HSE06 on r2SCAN geometries run on In2O3 with an amorphous structure, O atom (bonded to 4 In; 3.60 Å from the defect) at two interstitial H from a split H2 (charge 0; as one H on metal and a hydroxyl; the metals nearest to either H are In at 1.7 Å, In at 2.7 Å, In at 2.8 Å, In at 2.9 Å and In at 3.2 Å) (remark: such values missed their lab check; a learned potential made the glass; includes a lasting rearrangement of the glass) finished: ¹⁷O quadrupolar coupling constant C_Q = -3.11 MHz
HSE06 on r2SCAN geometries run on amorphous In-Ga-Zn oxide (In:Ga:Zn = 1:4:1), O atom (bonded to 3 Ga; 3.02 Å from the defect) at an O vacancy (charge +2; the missing O was bonded to 2 Ga and 1 Zn; nearest metals Zn at 2.0 Å, Ga at 2.3 Å, Ga at 2.6 Å, In at 3.0 Å and Ga at 3.7 Å) (remark: such values missed their lab check; a learned potential made the glass; includes a lasting rearrangement of the glass) finished: ¹⁷O quadrupolar coupling constant C_Q = 4.26 MHz
LAK on r2SCAN geometries run on amorphous oxide with a metal composition of In:Ga:Zn = 5:1:6, O atom (bonded to 1 In and 2 Zn; 2.84 Å from the defect) at an O vacancy with one H 2.7 Å away (charge -1; as H on metal; the missing O was bonded to 1 In and 3 Zn; the metals nearest to the vacant site are Zn at 1.6 Å, Zn at 1.8 Å, In at 2.0 Å, Zn at 2.2 Å and Zn at 3.1 Å) (remark: such values missed their lab check; a learned potential made the glass; it may ionize in a larger cell; metals trap two of the electrons, and in HSE06 such forms are almost never as stable as charge +1) finished: ¹⁷O quadrupolar coupling constant C_Q = -3.12 MHz
LAK on r2SCAN geometries run on amorphous Ga-Zn oxide (Ga:Zn = 2:1), O atom (bonded to 2 Ga and 1 Zn; to 2 Ga and 2 Zn without the defect; 3.75 Å from the defect) at an O vacancy holding one H (charge -1; as H on metal; the missing O was bonded to 2 Ga and 1 Zn; nearest metals Ga at 1.7 Å, Zn at 2.0 Å, Ga at 2.5 Å, Zn at 3.0 Å and Ga at 3.1 Å) (remark: such values missed their lab check; a learned potential made the glass; metals trap two of the electrons) finished: ¹⁷O quadrupolar coupling constant C_Q = 3.42 MHz
DFT-r2SCAN run on Ga2O3 with an amorphous structure, O atom (bonded to 3 Ga; 3.46 Å from the defect) at an O vacancy holding one H (charge -1; as H on metal; the missing O was bonded to 3 Ga; nearest metals Ga at 1.4 Å, Ga at 1.5 Å, Ga at 2.6 Å, Ga at 2.8 Å and Ga at 3.4 Å) (remark: such values missed their lab check; a learned potential made the glass; the structure isn't a minimum in HSE06; metals trap two of the electrons) finished: ¹⁷O quadrupolar coupling constant C_Q = 6.46 MHz, quadrupolar asymmetry = 0.26
HSE06 on r2SCAN geometries run on amorphous oxide with a metal composition of In:Ga:Zn = 3:1:2, O atom (bonded to 3 In and 1 Ga; to 2 In and 1 Ga without the defect; 2.49 Å from the defect) at an O vacancy holding one H (charge -1; as H on metal; the missing O was bonded to 3 In and 1 Ga; nearest metals In at 2.0 Å, Ga at 2.1 Å, In at 2.2 Å, In at 2.2 Å and Zn at 3.3 Å) (remark: such values missed their lab check; a learned potential made the glass; it may ionize in a larger cell; metals trap two of the electrons, and in HSE06 such forms are almost never as stable as charge +1; the sign means little, as η is near 1) finished: ¹⁷O quadrupolar coupling constant C_Q = -2.60 MHz
r2SCAN with semicore states run on amorphous In-Ga mixed oxide with a molar In-to-Ga ratio of 1:2, O atom (bonded to 1 In and 2 Ga at 1.83 to 2.16 Å), quenched sample no. 4, free of defects (remark: such values missed their lab check; a learned potential made the glass) finished: ¹⁷O quadrupolar coupling constant C_Q = 5.04 MHz
LAK on r2SCAN geometries run on amorphous oxide with a metal composition of In:Ga:Zn = 10:1:1, O atom (bonded to 4 In; 2.82 Å from the defect) at an O vacancy holding one H (charge -1; as H on metal; the missing O was bonded to 4 In; nearest metals In at 1.7 Å, In at 1.9 Å, In at 2.6 Å, In at 2.6 Å and In at 4.0 Å) (remark: such values missed their lab check; a learned potential made the glass; it may ionize in a larger cell; metals trap two of the electrons, and in HSE06 such forms are almost never as stable as charge +1) finished: ¹⁷O quadrupolar coupling constant C_Q = 2.66 MHz
HSE06 on r2SCAN geometries run on amorphous In-Ga-Zn oxide (In:Ga:Zn = 1:1:4), O atom (bonded to 1 In, 1 Ga and 2 Zn; 3.95 Å from the defect) at an O vacancy (charge +2; the missing O was bonded to 1 In, 1 Ga and 2 Zn; nearest metals Zn at 2.1 Å, Zn at 2.3 Å, Ga at 2.3 Å, In at 2.6 Å and Ga at 2.9 Å) (remark: such values missed their lab check; a learned potential made the glass) finished: ¹⁷O quadrupolar coupling constant C_Q = -2.69 MHz
HSE06 on r2SCAN geometries run on amorphous Ga-Zn mixed oxide with a molar Ga-to-Zn ratio of 1:5, O atom (bonded to 1 Ga and 3 Zn; to 1 Ga and 2 Zn without the defect; 2.84 Å from the defect) at interstitial H (charge -1; as a hydroxyl; nearest metals Zn at 2.3 Å, Zn at 2.4 Å, Zn at 2.6 Å, Ga at 2.6 Å and Zn at 2.6 Å) (remark: such values missed their lab check; a learned potential made the glass; metals trap two of the electrons, and in HSE06 such forms are almost never as stable as charge +1; includes a lasting rearrangement of the glass) finished: ¹⁷O quadrupolar coupling constant C_Q = 3.13 MHz
HSE06 on r2SCAN geometries run on amorphous In-Ga mixed oxide with a molar In-to-Ga ratio of 2:1, O atom (bonded to 3 In and 2 Ga; 3.36 Å from the defect) at an O vacancy (charge 0; the missing O was bonded to 2 In and 2 Ga; nearest metals Ga at 1.6 Å, Ga at 1.7 Å, In at 2.6 Å, In at 2.8 Å and Ga at 3.4 Å) (remark: such values missed their lab check; a learned potential made the glass; includes a lasting rearrangement of the glass) finished: ¹⁷O quadrupolar coupling constant C_Q = 2.30 MHz
r2SCAN with semicore states run on amorphous In-Zn mixed oxide with a molar In-to-Zn ratio of 1:2, O atom (bonded to 3 Zn at 1.91 to 2.00 Å), quenched sample no. 4, free of defects (remark: such values missed their lab check; a learned potential made the glass) finished: ¹⁷O quadrupolar coupling constant C_Q = 1.95 MHz
HSE06 on r2SCAN geometries run on amorphous In-Ga-Zn oxide (In:Ga:Zn = 1:1:2), O atom (neighbours Zn at 1.97 Å (which has 4 O), Zn at 1.97 Å (4 O), Ga at 2.00 Å (5 O), Zn at 2.08 Å (4 O); 2.56 Å from the defect) at an O vacancy (charge +2; the missing O was bonded to 4 Zn; nearest metals Zn at 1.9 Å, Zn at 2.2 Å, Zn at 2.4 Å, Zn at 2.7 Å and Zn at 2.9 Å) (remark: such values missed their lab check; a learned potential made the glass) finished: ¹⁷O quadrupolar coupling constant C_Q = 3.49 MHz, quadrupolar asymmetry = 0.34
HSE06 on r2SCAN geometries run on amorphous oxide with a metal composition of In:Ga:Zn = 4:1:1, O atom (bonded to 2 In and 1 Ga; 3.52 Å from the defect) at interstitial H (charge +1; as a hydroxyl; nearest metals Zn at 2.3 Å, Ga at 2.5 Å, In at 2.6 Å, In at 3.4 Å and In at 3.4 Å) (remark: such values missed their lab check; a learned potential made the glass; includes a lasting rearrangement of the glass) finished: ¹⁷O quadrupolar coupling constant C_Q = 4.75 MHz
LAK on r2SCAN geometries run on amorphous In-Ga oxide (In:Ga = 1:5), O atom (bonded to 2 In and 1 Ga; 3.89 Å from the defect) at interstitial H (charge +1; as a hydroxyl; nearest metals Ga at 2.4 Å, Ga at 2.5 Å, Ga at 2.6 Å, Ga at 2.8 Å and Ga at 3.1 Å) (remark: such values missed their lab check; a learned potential made the glass; includes a lasting rearrangement of the glass) finished: ¹⁷O quadrupolar coupling constant C_Q = 4.75 MHz
DFT-r2SCAN run on amorphous In-Zn oxide (In:Zn = 2:1), O atom (bonded to 2 In and 2 Zn; 3.97 Å from the defect) at an O vacancy with one H 3.8 Å away (charge -1; as H on metal; the missing O was bonded to 3 In and 1 Zn; the metals nearest to the vacant site are Zn at 1.8 Å, In at 1.8 Å, In at 2.2 Å, Zn at 2.9 Å and In at 3.2 Å) (remark: such values missed their lab check; a learned potential made the glass; it may ionize in a larger cell; metals trap two of the electrons, and in HSE06 such forms are almost never as stable as charge +1; the sign means little, as η is near 1) finished: ¹⁷O quadrupolar coupling constant C_Q = 3.18 MHz, quadrupolar asymmetry = 0.91